Simulation summary

Formula  Symmetry  Case  Functional  Remark  Electron effective mass [m₀]  experimental value
Nb2InScO8  P2  1 + 1 superlattice  mTASK  doubtful  1.16  -
GaAlTeSSe  Pc  2 + 2 superlattice  DFT (r2SCAN)  -  0.64  -
alpha-cristobalite silica  P41212  -  DFT (PBEsol)  -  0.54  SiO2 (amorphous): electron mass = 0.5 m_e (film, tunnelling effective mass, thermally grown thin oxide, Fowler-Nordheim tunnelling)
Zn2Mg2SSe3  Cm  -  DFT (PBEsol)  -  0.14  -